Computed values

compound & symmetry & system & method & remark & result \\
\hline
Ba2AuP & Fm-3m, No. 225 & - & r²SCAN & - & total (electronic + ionic) dielectric constant 32.7 \\
VInSbF6 & P3 & - & LDA & doubtful: it includes the strain energy of another functional's geometry & formation enthalpy -2.21 eV atom⁻¹ \\
ScAsS & P4/nmm, No. 129 & - & PET-OMat-S (machine-learned potential) & - & G_VRH 52.32 GPa; polycrystalline Young's modulus (Hill) 131.3 GPa; C11 170.8 GPa; C12 77.13 GPa; C13 37.10 GPa; C33 165.2 GPa \\
PbSi3Ge4 & R3m, No. 160 & (0001)-plane biaxial strain: -1.5% & HSE & - & calculated E_gap 0.00 eV \\
Pd3Si2 & R-3m & -1.2% biaxial strain in the (0001) plane & r²SCAN & - & V/N 14.1 Å^3/atom \\
TaZr3CN3 & P4mm, No. 99 & - & GGA-PBEsol & - & lowest zone-centre optic mode frequency (negative when imaginary) 118.6 cm⁻¹ \\
MgSO4 & Cmcm & at 5 GPa & PET-OMAD-S (machine-learned potential) & - & G_VRH 62.56 GPa; polycrystalline Young's modulus (Hill) 154.2 GPa; polycrystalline Poisson's ratio ν (Hill average) 0.233; longitudinal wave speed cL in a polycrystal 7.489 km/s; aggregate shear-wave velocity VS 4.421 km/s; ΘD (elastic) 668.0 K \\
TaNb2Ti2N5 & P3m1 & - & HISS & - & near-Fermi-level density of states (DOS, window half-width ≈ 0.2 eV) 0.367 states/eV per atom \\
PbGe5 & Imm2, No. 44 & - & HSE & - & V/N 25.6 Å^3/atom \\
In2S2Se & Imm2 & - & M06-SX & - & calculated direct gap Eg,dir 1.494 eV \\
PbCdSTe & Cm & - & r²SCAN & - & hole eff. mass (directional harmonic avg.) 0.443 m_0 \\
hcp iridium & - & (11-20)-plane biaxial strain: +3.6% & LDA & - & near-Fermi-level density of states (DOS, window half-width ≈ 0.2 eV) 1.284 states/eV per atom; ⟨vF⟩ 5.049 10⁵ m/s \\
YScIn2N4 & Pmm2 & -3% uniaxial strain along [001] & HSE & - & calculated direct gap Eg,dir 2.962 eV \\
La2NiSi & R3m, No. 160 & constrained to the La2NiGa lattice & LDA (VWN) & - & near-Fermi-level density of states (DOS, window half-width ≈ 0.2 eV) 0.850 states/eV per atom; ⟨vF⟩ 2.339 10⁵ m/s \\
KAlSe2O8 & C2/m & - & rMS-RPBEl & - & formation enthalpy -1.24 eV atom⁻¹ \\
MgSc2GeO6 & P-3m1, No. 164 & (0001)-plane biaxial strain: +1.6% & GGA-PBEsol & without LO-TO splitting & highest Γ-point phonon frequency 759 cm⁻¹ \\
In7Sn2 & P-31m, No. 162 & (11-20)-plane biaxial strain: +0.8% & r2SCAN+SOC & - & strain-induced change in total energy 0.581 meV/atom; mean in-plane stress σ∥ (positive = tensile) 0.557 GPa \\
SrMgBeN2 & I4mm, No. 107 & - & HSE & - & calculated E_gap 1.05 eV \\
KSnS3 & P-1, No. 2 & - & r²SCAN & - & lattice parameter a 6.640 angstrom; unit-cell edge length b 6.702 angstrom; c 7.774 angstrom; mass density 3.016 g/cc; mean nearest-neighbour (NN) spacing 2.521 angstrom; shortest S nearest-neighbour distance 2.096 angstrom \\
Pd4Ni & C2/m & - & GGA-PBEsol & - & near-Fermi-level density of states (DOS, window half-width ≈ 0.4 eV) 1.512 states/eV per atom; spin polarization around the Fermi energy -34.40 %; maximum local spin moment 0.932 Bohr magnetons \\
MgPb2SnSe2S2 & P2/m & - & r²SCAN & - & mean separation ⟨d⟩ between sulfur and its 6 closest neighbors 2.943 angstrom; mean separation ⟨d⟩ between selenium and its 6 closest neighbors 2.943 angstrom \\
PtNO2F6 & Cmmm, No. 65 & 1.5 GPa & r2SCAN+D3(BJ) & - & lattice parameter a 6.429 angstrom; unit-cell edge length b 6.816 angstrom; c 5.486 angstrom; mass density 4.905 g/cc; mean nearest-neighbour (NN) spacing 1.658 angstrom \\
Mg3YAu4 & P4/mmm, No. 123 & - & MS2 & doubtful: it includes the strain energy of another functional's geometry & formation enthalpy -0.65 eV atom⁻¹ \\
VMo3 & Immm, No. 71 & - & r²SCAN & - & lattice parameter a 4.393 angstrom; unit-cell edge length b 4.394 angstrom; c 6.214 angstrom; mass density 9.378 g/cc; mean nearest-neighbour (NN) spacing 2.691 angstrom; mean separation ⟨d⟩ between vanadium and its 8 closest neighbors 2.691 angstrom \\